crystal	symmetry	system	functional	remark	net magnetic moment μ [μB/atom]	experimental value
CrLaS3	#62	-	HSEsol	-	0.6	-
Sn2Fe5Mn	#38	-	PBEsol	-	1.6	-
UNaCs2Cl6	#225	-	PBEsol+SOC	-	0.3	-
MnGe	#191	-	LDA	-	1.0	MnGe (B20, P213): saturation moment per atom 0.95 μB (in a saturating field, 5 K, approximate; field-induced technical saturation above about 13 T, helimagnet, magnetization curves)
CoMgO3(0001) surface	#148	4.5 Å thick	HSE06	-	0.2	-
rock-salt PuTe	-	-	PBEsol+SOC	-	2.6	-
L12 Al3U	-	-	HSEsol	not the ground state	0.7	-
IrTiHf2O8	-	(010) film, thickness ≈ 10 Å, indexed as {110} in the underlying tetragonal cell, S substituted for the outermost O	TM	-	0.1	-
CoSi(100) surface	#62	10.6 Å thick	PBEsol	-	0.2	-
Ni5Pt4Mn(101) surface	#83	9.2 Å thick	HSE06	-	1.1	-
SnVHfS6	#8	-	HSEsol	-	0.1	-
NiPd2VGe2(001) surface	#115	13.3 Å thick	PBEsol	-	0.3	-
Ni3Co8Fe(10-10) surface	#162	7.4 Å thick	HSE06	-	1.8	-
Fe7Si	I4/mmm	(100) surface, 7.9 Å film	HSE06	-	2.4	-
MoNa2Cl5F	#8	-	HSE06	-	0.2	-
CrTi3N4	#166	-	PBEsol	-	0.3	-
CoCrP(010) surface	#62	3.5 Å thick	HSE06	-	1.7	-
Ni2PtCo4(11-20) surface	#160	3.8 Å thick	EV93	-	1.3	-
Co2MnTi	#123	-	r2SCAN	doubtful	1.2	-
EuZn2Ga2	P4/nmm	-	HISS	-	1.4	-
PtCo2(110) surface	#139	7.4 Å thick	BEEF-vdW	-	1.3	-
NiPdCo(100) surface	#12	5.3 Å thick	r2SCAN	-	1.1	-
YNiF5	C2/c	(100) surface, 8.1 Å film	LDA+U	not the ground state	0.3	-
CuPt2Co2(010) surface	#44	5.4 Å thick	PBEsol	-	0.9	-
Pt7Co	#225	-	PBEsol	-	0.5	-
Co6Nb5Ta2(10-11) surface	#166	4.2 Å thick	PBEsol	-	0.2	-
AlPdCoSc(110) surface	#216	6.5 Å thick	mBEEF	-	0.3	-
GaMnNi2(100) surface	#139	5.6 Å thick	MS0	-	1.2	-
MnFrBr3	#194	-	r2SCAN+rVV10	not the ground state	1.0	-
Mn3Co3Si2	R3m	(11-20) surface, 7.9 Å film	r2SCAN	-	1.8	-
Co3Si	-	(100) film, approx. thickness 8 Å, Rh instead of the outermost Co	HSE06	-	0.6	-
PdNi2	P-3m1	(10-10) surface, 4.5 Å film	HSE06	-	0.8	-